Crystal & Symmetry & System & Method & Remark & Magnetization M [μB/atom] & experiment \\
\hline
PtRh$_{5}$Fe$_{2}$ & I4/mmm & (001) in-plane biaxial strain of +1.5% & OFR2 & - & 0.98 & - \\
MnPd5As & P4/mmm & -1% biaxial strain in the (001) plane & PBEsol & not the ground state & 0.00 & - \\
MgAgAs-type NiErSb & - & (110) plane strained biaxially by +2%, remaining dimensions unchanged & HSE06 & - & 1.00 & - \\
V$_{2}$SnS$_{6}$ & C2/m & ferromagnetic (010) planes stacked antiferromagnetically & rev-vdW-DF2 & - & 0.00 & - \\
Cu$_{3}$Cr & Pmmn & (001) plane strained biaxially by +2%, remaining dimensions unchanged & PBEsol & - & 0.00 & - \\
CoMnYGe$_{2}$ & I$\bar{4}$m2 & - & GAM & - & 0.91 & - \\
Al$_{3}$Co$_{3}$MoNb & Pmm2 & - & r²SCAN & - & 0.58 & - \\
Ir$_{3}$MnO$_{8}$ & R$\bar{3}$m & - & MS-B86bl & - & 0.19 & - \\
L12 Pd$_{3}$Fe & Pm$\bar{3}$m & ε = -2.4% along [110], all other strain components zero & LDA & - & 1.05 & unstrained Pd3Fe (Cu3Au type, Pm-3m): saturation moment per atom 1.09 μB (0 K, ordered state) \\
Cr4Al11 & P-1 & +1.2% uniaxial strain along [100] & PBEsol & - & 0.27 & - \\
Pd8Mn & I4/mmm & - & PBEsol & - & 0.57 & - \\
ZrCr$_{4}$Se$_{8}$ & P$\bar{3}$m1 & - & mBEEF & - & 0.89 & - \\
MnCu$_{2}$Pt$_{2}$ & R$\bar{3}$m & - & r²SCAN & not the ground state & 0.81 & - \\
MnLiCs$_{2}$H$_{6}$ & P$\bar{3}$m1 & - & MS-B86bl & - & 0.20 & - \\
Pt$_{7}$Co & Fm$\bar{3}$m & spin-polarized, FM & HSE06 & doubtful & 0.65 & - \\
UYO$_{4}$ & P4/mmm & (001) in-plane biaxial strain of +0.8% & MGGAC & - & 0.17 & - \\
Cu$_{3}$TiZr$_{2}$ & P4/mmm & - & r2SCAN+rVV10 & - & 0.42 & - \\
MnTeO$_{3}$ & P2$_{1}$/c & - & r²SCAN & not the ground state & 1.00 & - \\
Al$_{4}$AgCo$_{3}$ & P3m1 & - & r2SCAN+rVV10 & - & 0.59 & - \\
Hg$_{5}$Cu$_{4}$Mn & P4/mmm & (001) in-plane biaxial strain of -2.4% & OFR2 & - & 0.39 & - \\
ZnSc$_{2}$GdN & P4/mmm & - & r²SCAN & - & 1.49 & - \\
FeAl$_{5}$V$_{2}$ & P$\bar{4}$m2 & - & PBEsol+SOC & not the ground state & 0.35 & - \\
Co$_{7}$V & P$\bar{6}$m2 & - & SCAN+rVV10 & doubtful & 1.09 & - \\
Co9ZnGa2 & P4/mmm & at 12 GPa & r²SCAN & - & 1.13 & - \\
Fe$_{2}$Ru$_{2}$V$_{3}$ & C2/m & all spins aligned parallel & HISS & - & 0.21 & - \\
PtIrBaO$_{6}$ & P312 & - & LDA & - & 0.26 & - \\
CrBiO3 & Pm-3m & - & PBEsol & not the ground state & 0.58 & CrBiO3 (C2/c): saturation moment per atom 0.01 μB (in a saturating field, approximate weak net moment of antiferromagnet, below 120 K) \\
Zr2MoCoIr2Si3 & Amm2 & - & r²SCAN & - & 0.17 & - \\
Au$_{2}$NiFe & P4mm & - & PBEsol+SOC & - & 0.86 & - \\
Fe14CoIn & Cmmm & - & PBEsol & - & 2.12 & - \\
Ti4RhCo3 & P4/mmm & on the lattice of Sc4RhCo3 & WC & - & 0.41 & - \\
NiCoCaGe$_{2}$ & P4$_{2}$/mmc & - & PBEsol & - & 0.13 & - \\